Computed values

With HSE, we obtain for a neutral Mg interstitial in MgCd2Se3 (Cm) (24-atom cell, from the pure elements) (remark: doubtful: it includes the strain energy of another functional's geometry) an E_form of 1.63 eV.